Computed values

| Compound | System | Theory | Remark | Result |
|---|---|---|---|---|
| OH-covered Cu₂O(100) (5.6 bridging OH per nm²), a model for native Cu oxide | reaction [C6H6N]* + MoCl5 → Cl* + [C6H6N]MoCl4 at a full inhibitor layer of aniline (bound by aniline + OH* → C6H6N* + H2O; 4.2 per nm²), 1.43 nm² supercell, gas pressure 10 Pa | transition-state theory on r2SCAN+rVV10 | not checked against measurements; a surface atom is drawn up, over an unknown barrier; from a constrained structure, not a true saddle; its electronic state is in doubt; the adsorbed precursor is ionized, so this holds only at about one per cell; with estimated vibrations | Arrhenius activation energy Ea with the adsorbed state as initial state, T = 400 °C 1.86 eV; log10 of the pre-exponential factor for the reaction from the adsorbed state in s⁻¹ at 400 °C 12.8; log10 of the first-order rate constant for reaction of the adsorbed species, in s⁻¹, at 400 °C -1.1 |
| amorphous Si3N4 with 4.3 NH2 and 4.3 NH per nm² | reaction tBuCOOH → O2CtBu* + H* (by O-H scission, opening one of the surface's Si-N bonds; tBuCOOH = pivalic acid), 1.16 nm² cell, gas at 10 Pa | transition-state theory on rev-vdW-DF2//r2SCAN+rVV10 | this method missed its lab check on sticking probabilities; its edge-sharing tetrahedra may be unusually reactive; one patch of a glass that a learned potential made; the slab has a lower form | Arrhenius activation energy Ea with the adsorbed state as initial state, T = 250 °C 0.48 eV; log10 of the first-order rate constant for reaction of the adsorbed species, in s⁻¹, at 250 °C 7.8; log kb (base 10, backward reaction, s⁻¹) at 250 °C 5.5; log10 of the forward turnover frequency in s⁻¹ at 250 °C, neglecting the reverse reaction 3.1 |